Computed values

Q: What does LAK with a full core hole on r²SCAN geometries give for an O atom (neighbours Ga at 1.84 Å (which has 5 O), Ga at 1.86 Å (5 O), Zn at 1.94 Å (5 O)) in amorphous mixed oxide of indium, gallium and zinc in the atomic proportions 2:3:1 (non-defective cell, melt-quench realization 1, spectrum broadened by 1 eV, photon energies calibrated using the experimental ZnO peak) (remark: not checked against measurements; a learned potential made the glass)?
A: The oxygen K-edge photoabsorption cross section at peak 1 of 4 is 1.23 Mb, the O K-edge absorption cross section at the 2nd of 4 peaks is 0.76 Mb, the σ_abs at the 3rd of 4 O K-edge peaks is 0.67 Mb and the peak absorption cross section σ_peak at the oxygen K edge (4th peak out of 4) is 0.48 Mb.